| crystal | symmetry | case | theory | remark | result |
|---|---|---|---|---|---|
| In2GaP2As (010) surface | Cm | 10.2-Å-thick slab | r²SCAN+D3(BJ)-ATM | - | surface formation energy 0.79 J m-2 |
| Sr3AlO4F | I4/mcm | K substituting for Sr (10-fold site), 1 in 12 | r²SCAN | - | unit-cell parameter a 6.829 Å; cell parameter along the c axis 11.13 Å; doped-site bond distance d_avg, averaged over the 10 nearest neighbours 2.960 Å; lattice volume change on a per-atom basis 1.567 % |
| Y6In2C (111) surface | Fm-3m | 5.6-Å-thick slab | GGA-PBEsol | - | electronic density of states near the Fermi level (within about 0.2 eV) 1.327 states/eV per atom |
| La4GeAsS2 | P2/m | - | DFT-LDA | - | electronic density of states near the Fermi level (within about 0.4 eV) 0.284 states/eV per atom |
| In4GaAsSb4 | R3m | neutral Sb vacancy (site 2 of 4), 30-atom cell, from the pure elements | GGA-PBEsol | - | formation enthalpy 2.07 eV |
| HfCoGe | P4/nmm | neutral vacancy on the Co sublattice, relative to the pure elements, supercell of 24 atoms | DFT-LDA | doubtful: it includes the strain energy of another functional's geometry | formation enthalpy 1.53 eV |
| Zr2Ni3CuGa2 (11-20) surface | P3m1 | 10.2-Å-thick slab | r²SCAN | - | surface formation energy 2.06 J m-2 |
| Ti2Sn | I4/mmm | neutral O interstitial, 27-site supercell | DFT-LDA | - | electronic density of states near the Fermi level (within about 0.4 eV) 0.952 states/eV per atom |
| Cs4Au2AsSb | Amm2 | neutral As-on-Sb antisite, relative to the pure elements, supercell of 32 atoms | PET-MAD-S 1.6 (machine-learned potential) | - | formation enthalpy 0.16 eV |
| Ca3AuIn3Ge2 | P-62m | - | PET-OMat-S (machine-learned potential) | - | elastic stiffness constant C44 35.74 GPa; Poisson's ratio (Hill) 0.233; isotropic aggregate V_P 3.930 km/s; polycrystalline transverse sound velocity 2.320 km/s; Debye temperature from elastic constants 264.2 K |
| Y5Zn | P4/mmm | - | optPBE-vdW | doubtful: it includes the strain energy of another functional's geometry | formation energy per atom -0.10 eV atom⁻¹ |
| CrB-type ScGa (100) surface | - | 4.0-Å-thick slab | HISS | doubtful: it includes the strain energy of another functional's geometry | surface formation energy 1.68 J m-2 |
| LaRh4Sn6 (001) surface | I-42m | 14.4-Å-thick slab | r²SCAN | - | vacuum work function 4.73 eV |
| ordered Mg0.8Cd0.2Te (11-20) surface | R3m | 6.8-Å-thick slab | vdW-DF-C09 | doubtful: it includes the strain energy of another functional's geometry | surface formation energy 0.50 J m-2 |
| Y4CTe2 (001) surface | C2/m | 14.6-Å-thick slab | HSE | - | vacuum work function 2.68 eV |
| Ti2Ta2Co | I4/mmm | neutral Co-on-Ta antisite, 25-atom cell | WC | - | spin polarization near the Fermi level -1.16 %; largest single-site spin moment (m_max) 0.396 μ_B |
| majindeite (Mg2Mo3O8) | - | - | r²SCAN+rVV10 | doubtful: it includes the strain energy of another functional's geometry | formation energy per atom -2.46 eV atom⁻¹ |
| BaCaSn | - | (001) film, about 10 Å thick, with Sr for the outermost Ba | r²SCAN | - | ionisation energy 2.72 eV |
| GeSiO4 | Pmmm | S substituting for O (next to 3 Ge), 1 in 32 | GW (G0W0 from r²SCAN) | - | calculated widest gap in the density of states around E_F 5.177 eV; calculated HOMO-LUMO energy gap ΔE_HL 5.177 eV |
| Sc6In2O | Fm-3m | neutral vacancy on the O sublattice, 36-site supercell | r²SCAN | - | electronic density of states near the Fermi level (within about 0.4 eV) 1.053 states/eV per atom |
| Fr4RbBr5 (010) surface | Immm | 7.3-Å-thick slab | HSE | - | conduction band minimum below the vacuum level 1.31 eV |
| Mg2CdZnS4 | I-42m | Bi on the Cd site, 1 of 4 replaced | r²SCANh | doubtful | calculated widest gap in the density of states around E_F 1.307 eV; net μ_spin per cell 0.500 μ_B; largest single-site spin moment (m_max) 0.150 μ_B |
| Ta2VO6 | P42/mnm | Li substituting for Ta, 1 in 8 | CAM-B3LYP | not the ground state; doubtful | calculated widest gap in the density of states around E_F 5.137 eV |
| YMn2Ge2 (100) surface | I4/mmm | 7.8-Å-thick slab | BEEF-vdW | - | net magnetization 0.85 μB per atom |
| La2Rh3PdGa4 | C222 | Ge on the Ga site (site 1 of 3), 1 of 12 replaced | HSE | - | electronic density of states near the Fermi level (within about 0.4 eV) 0.506 states/eV per atom |
| NaMgSb | P4/nmm | Cd on the Na site, x_Cd = 12.5% | HSE | - | calculated widest gap in the density of states around E_F 0.252 eV; calculated HOMO-LUMO energy gap ΔE_HL 0.000 eV |
| BaSrIrGa | Cm | - | optB86b-vdW | - | calculated band-gap energy 0.00 eV |
| Pt2NiCu9 | Cmmm | neutral B interstitial, 24-site supercell | r²SCAN | - | displacement d_max of the most displaced host atom 0.173 Å |
| Fe3Ni7 | C2/m | - | PET-OMat-S (machine-learned potential) | - | B_0 168 GPa |
| CaRuPtSi2 | I-4m2 | neutral Ca interstitial, 25-site supercell | optB88-vdW | - | electronic density of states near the Fermi level (within about 0.4 eV) 0.346 states/eV per atom |
| RuSn2 | I4/mcm | (100) surface, 15.9 Å film | r²SCAN | - | surface formation energy 1.15 J m-2 |
| BeAg2SnTe4 (100) surface | I-42m | 6.1-Å-thick slab | SOGGA | doubtful: it includes the strain energy of another functional's geometry | surface formation energy 0.46 J m-2 |